Computed values

| Compound | Space group | Case | Method | Remark | Result |
|---|---|---|---|---|---|
| clean C54-TiSi2(001) | - | N atom (bonded to 2 C and Hf) of intact adsorbed HfCp(NMe2)3, adsorption density 0.64 nm⁻² | r²SCAN ΔSCF on r²SCAN+rVV10 geometries | not checked against measurements; the thin slab distorts; the surface is metastable, as it has a lower form; partly dissociated, with a bond stretched by over 18%; the hole is probably overscreened in this small cell; a charge-transfer final state, so the main line may lie higher | N 1s core-level shift relative to N bonded to 2 C and Hf in gas-phase HfCp(NMe2)3, with the work function of the adsorbate-free surface added -1.10 eV; final-state (screening) part of the N 1s shift (relative to N bonded to 2 C and Hf in gaseous HfCp(NMe2)3, after adding the adsorbate-free surface's work function) -1.75 eV |
| bare RuAl(110) | - | N atom (in C11H22HfN3; bonded to 2 C and Hf, and to Ru of the surface) of reacted HfCp(NMe2)3 (split into C11H22HfN3 (on Al and Ru) and H (on Ru)), coverage 1.00 per nm² | PBEsol ΔSCF on r²SCAN+rVV10 geometries | not checked against measurements; other products may be lower | N 1s core-level shift relative to N bonded to 2 C and Hf in gas-phase HfCp(NMe2)3, with the work function of the adsorbate-free surface added 0.35 eV |
| wurtzite GaN | P63mc | Sn on Ga's site next to a vacancy of Ga, charge -2, atom: N with 3 Ga at 1.84 to 1.85 Å, 2.1 Å from the defect | PBEsol ΔSCF on r²SCAN geometries | such values missed their lab check | EB(N 1s) − EB(N 1s, perfect crystal) -2.16 eV |
| amorphous Al2O3 with 7.2 OH per nm² | - | N atom (in C6H19AlN3; bonded to H, 2 C and Al; donating an H bond to O) of reacted Al(NMe2)3 (turned into C6H19AlN3 (with H from the slab, on Al and O)), coverage 0.90 per nm² | PBEsol ΔSCF on r²SCAN+rVV10 geometries | not checked against measurements; one small patch, and a learned potential made the glass; the surface is metastable, as it has a lower form; other products may be lower | N 1s binding energy shift relative to N bonded to 2 C and Al in gas-phase Al(NMe2)3 2.36 eV |
| β-Si3N4(0001) with 6.0 NH2 and 6.0 NH per nm² | - | N atom (in C4H14HfN3; bonded to 2 H and Hf; accepting an H bond from N) of the adsorbed product of the step N-Hf(NMe2)3* + NH3 → N-Hf(NH2)(NMe2)2* + HNMe2 (earlier: Hf(NMe2)4 binds at N-H and loses NMe2 as HNMe2), coverage 0.67 per nm² | r²SCAN ΔSCF on r²SCAN+rVV10 geometries | not checked against measurements; the product may have lower forms | N 1s BE shift from N with 3 bonded H neighbors in NH3 vapor -4.35 eV; initial-state term of ΔEB(N 1s) relative to N attached to 3 H in NH3 gas -1.70 eV; final-state relaxation contribution to the N 1s chemical shift from nitrogen bonded to 3 hydrogen atoms in the free NH3 molecule -2.65 eV |
| diamond cubic Si | - | N_Si-N_Si, charge 0, atom: N with 3 Si at 1.83 Å, part of the defect | r²SCAN ΔSCF | such values missed their lab check; one k-point can split like atoms by about 0.3 eV | N 1s XPS chemical shift vs. N on the Si site (q = -1) 0.64 eV; N 1s BE shift due to initial-state effects, relative to the N-on-Si defect at q = -1 0.47 eV; final-state screening term in ΔEB(N 1s) relative to N_Si(q = -1) 0.17 eV |
| α-cristobalite SiO2(101) slab with single (Q3) silanols at a coverage of 4.9 nm⁻² | - | N atom (in C6H19N3OTa; bonded to 2 C and Ta; N-C 1.46 Å, N-Ta 1.98 Å; one of 2 alike) of the adsorbed product of the step O-Ta(NMe2)4* + H2O → O-Ta(NMe2)3(OH)* + HNMe2 (earlier: Ta(NMe2)5 binds at O-H and loses NMe2 as HNMe2), adsorption density 0.61 nm⁻² | PBEsol ΔSCF on r²SCAN+rVV10 geometries | not checked against measurements; the product may have lower forms | core-level N 1s binding-energy shift (relative to N bonded to 2 C and Ta in gaseous Ta(NMe2)5, the mean over its unlike such atoms) 1.14 eV |
| layer of SiO2 on top of Si3N4 | - | N atom (bonded to 1 H at 1.01 Å and 2 Si at 1.71 to 1.74 Å; 2.9 Å into the amorphous Si3N4 from the interface) in a stack | PBEsol ΔSCF on HSE06 geometries | atoms' shifts narrowly missed their lab check; one small model of the interface | N 1s BE shift (reference: mean peak position inside the amorphous Si3N4 film) 0.32 eV; initial-state N 1s CLS (vs. a-Si3N4 interior average) -0.13 eV; N 1s binding-energy shift due to final-state effects (reference: average line inside the amorphous Si3N4 film) 0.45 eV |